DFT results

antiperovskite MgCo3C (Pm-3m)
functional: r²SCAN
shear modulus μ: 107 GPa
E-modulus: 268 GPa

NaCdP (P4/nmm)
functional: r²SCAN
shear modulus μ: 21 GPa
E-modulus: 55 GPa

Ta12CrAl5C6 (P-62m)
functional: PBEsol
shear modulus μ: 123 GPa
E-modulus: 308 GPa

Lu2MgZrN4 (I4/mmm)
functional: r²SCAN
shear modulus μ: 147 GPa
E-modulus: 350 GPa

chalcopyrite CdSnSb2
functional: r2SCAN+rVV10
shear modulus μ: 20 GPa
E-modulus: 52 GPa

orthorhombic nickel monosilicide (Pnma)
functional: r²SCAN
shear modulus μ: 93 GPa
E-modulus: 239 GPa
experimental value: NiSi (Pnma): Young's modulus = 132 GPa (average for polycrystalline thin film)

Zr3Ag2B4 (R-3m)
functional: r²SCAN
shear modulus μ: 77.9 GPa
E-modulus: 199 GPa

CrMoN2 (R3m)
functional: r²SCAN
shear modulus μ: 161.8 GPa
E-modulus: 408 GPa

YMn3AlB (Amm2)
functional: r²SCAN
shear modulus μ: 77 GPa
E-modulus: 181 GPa

LaCCl (C2/m)
functional: r2SCAN+rVV10
shear modulus μ: 17 GPa
E-modulus: 43 GPa

La3Cu2GaO9 (P-3c1)
functional: r2SCAN+U
shear modulus μ: 76 GPa
E-modulus: 199 GPa

CaMnBeP2 (P21/c)
functional: r²SCAN
shear modulus μ: 53 GPa
E-modulus: 127 GPa

Ba4Ti3Si(BO3)8 (R-3c)
functional: r2SCAN+rVV10
shear modulus μ: 42 GPa
E-modulus: 113 GPa

BiMnO3 (P21/m)
functional: r2SCAN+U
shear modulus μ: 43 GPa
E-modulus: 110 GPa

Cs2MnI4 (P21/m)
functional: r2SCAN+U+rVV10
shear modulus μ: 4 GPa
E-modulus: 12 GPa

Li4TlInBi2 (P-3m1)
functional: r2SCAN+rVV10
shear modulus μ: 21 GPa
E-modulus: 52 GPa

wurtzstannite copper cadmium germanium sulfide
functional: r²SCAN
shear modulus μ: 30 GPa
E-modulus: 79 GPa

C10N2SeF6 (P21)
functional: r2SCAN+D4
shear modulus μ: 6 GPa
E-modulus: 16 GPa

KSrGeNbO6 (F-43m)
functional: r²SCAN
shear modulus μ: 124 GPa
E-modulus: 306 GPa

TaVC2 (R-3m), no spin
functional: r²SCAN
shear modulus μ: 231 GPa
E-modulus: 558 GPa

CsAg (Pm-3m)
functional: r²SCAN
shear modulus μ: 5.7 GPa
E-modulus: 14 GPa

Cr5Mn4FeH10 (P4/m)
functional: r²SCAN
shear modulus μ: 121 GPa
E-modulus: 283 GPa

V2MoO4 (P4122)
functional: r2SCAN+U
shear modulus μ: 47 GPa
E-modulus: 129 GPa

α-caesium bifluoride (I4/mcm)
functional: r²SCAN
shear modulus μ: 8 GPa
E-modulus: 20 GPa

Nb4VN6 (P6322)
functional: r²SCAN
shear modulus μ: 164 GPa
E-modulus: 409 GPa

KBa2SrCrTiRu2O12 (P21/m)
functional: r²SCAN
shear modulus μ: 55 GPa
E-modulus: 146 GPa

Rb8Ba6Lu6SnTe7O42 (R-3)
functional: r²SCAN
shear modulus μ: 94 GPa
E-modulus: 231 GPa

Mg2MnAl3 (R-3m)
functional: r²SCAN
shear modulus μ: 55 GPa
E-modulus: 132 GPa

NbIr2Zn (I4/mmm)
functional: r²SCAN
shear modulus μ: 101 GPa
E-modulus: 268 GPa

Mg8Fe2O11 (P-1)
functional: r²SCAN
shear modulus μ: 112 GPa
E-modulus: 271 GPa

V2Rh5Ga2Al (R-3m)
functional: r²SCAN
shear modulus μ: 78 GPa
E-modulus: 209 GPa

Ta12O11 (P4/mmm)
functional: r²SCAN
shear modulus μ: 156 GPa
E-modulus: 390 GPa